Calculated properties

Ba₅SSe₄ (Immm, orthorhombic) (+0.8% uniaxial strain along [010]) was studied in PET-OMat-S (machine-learned potential), where its ΔE vs. the undeformed cell equals 0.531 meV per atom and its uniaxial stress (tension positive) equals 0.573 GPa. Within rVV10, TiZr2S2Se4 (C2/m) (+2.25% biaxial strain in the (010) plane, other dimensions held) is found to have a ΔE vs. the undeformed cell of 6.414 meV per atom and a ⟨σ∥⟩ (tension positive) of 1.803 GPa. antifluorite potassium telluride (+3% uniaxial strain along [001]) was studied in LDA, where its ΔE vs. the undeformed cell equals 1.926 meV per atom and its uniaxial stress (tension positive) equals 0.609 GPa. Within PET-OMAD-S (machine-learned potential), chalcopyrite AgAlS2 (I-42d) (+2.4% biaxial strain in the (001) plane) is found to have a ΔE vs. the undeformed cell of 4.205 meV per atom and a ⟨σ∥⟩ (tension positive) of 1.369 GPa.